Calculations on the decomposition step of surface-bound cyclic CH(CH3)CH2CH2CH2CH2 to cyclic C(CH3)CH2CH2CH2CH2 plus adsorbed H on Rh(111) with RPBE//rev-vdW-DF2 (remark: not checked against measurements) yield a reaction energy at infinite separation of the adsorbed species of 0.64 eV.

With optB88-vdW//rev-vdW-DF2, we obtain for AlBr3* → AlBr2* + Br* on the Al-terminated Al3Ta(110) surface (remark: this method puts whole depositions too far uphill) a reaction energy at infinite separation of the adsorbed species of 0.33 eV.

Calculations on hydrogen transfer from adsorbed SiHN(C(CH3)(NCH3))(CH3) to the Ru(10-15) surface leaving adsorbed SiN(C(CH3)(NCH3))(CH3) with RPBE//rev-vdW-DF2 (remark: not checked against measurements) yield a reaction energy at infinite separation of the adsorbed species of -1.18 eV.

With rev-vdW-DF2, we obtain for the reaction Al(N(CH3)2)3Br* → Al(N(CH3)2)2Br* + N(CH3)2* on Al-terminated γ-TiAl(110) (remark: this method puts whole depositions too far uphill) a reaction energy at infinite separation of the adsorbed species of -0.60 eV.

With rev-vdW-DF2, we obtain for the reaction Ti(CH3)(Cp)* → Ti(Cp)* + CH3* on Si-terminated TiSi(210) (axes b < c < a) (remark: this method puts whole depositions too far uphill) a reaction energy at infinite separation of the adsorbed species of 0.66 eV.

Calculations on the reaction SiMe3(NMe2) → SiMe3* + NMe2* (dissociative adsorption) on clean ZnO(10-10) (wurtzite) (surface supercell of 1.34 nm²) with rev-vdW-DF2//r2SCAN+rVV10 (remark: not checked against measurements; a structure isn't fully relaxed; charge probably enters the slab's conduction band, so it's sensitive to the k-mesh and method) yield an E(product) − E(separated reactants) of -1.19 eV.

With RPBE//rev-vdW-DF2, we obtain for the splitting of surface-bound SiH2Cl2 into adsorbed SiH2Cl and one chlorine adatom on the silicon-terminated (111) face of C54-structure TiSi2 precovered with 8.8 extra silicon atoms per square nanometer (A = 1.36 nm²) (remark: not checked against measurements) a reaction energy at infinite separation of the adsorbed species of -0.38 eV.

With r2SCAN+rVV10//rev-vdW-DF2, we obtain for the reaction AlH2(Me-amd)* → AlH2* + Me-amd* on Al/Ni-terminated NiAl(110) (Me-amd: N,N'-dimethylacetamidinate) (remark: this method puts whole depositions too far uphill) a reaction energy at infinite separation of the adsorbed species of 0.75 eV.

With RPBE//rev-vdW-DF2, we obtain for the reaction AlClI3* → AlClI2* + I* on Al/Rh-terminated RhAl(110) (remark: this method puts whole depositions too far uphill; a pose with a barely broken bond is lower) a reaction energy at infinite separation of the adsorbed species of -0.68 eV.

With RPBE//rev-vdW-DF2, we obtain for the reaction Hf(N(CH3)2)(NH2)* → Hf(N(CH3)2)* + NH2* on Hf/N-terminated HfN(100) (remark: this method puts whole depositions too far uphill; the program warned about an electronic state) a reaction energy at infinite separation of the adsorbed species of 1.39 eV.

Calculations on CH2NH* → CHNH* + H* on the Si-terminated CoSi2(111) surface with optB88-vdW//rev-vdW-DF2 (remark: not checked against measurements) yield a reaction energy at infinite separation of the adsorbed species of 0.18 eV.

With rev-vdW-DF2, we obtain for the reaction CHC* → CH* + C* on Si-terminated Mo5Si3(110) (remark: not checked against measurements) a reaction energy at infinite separation of the adsorbed species of 0.31 eV.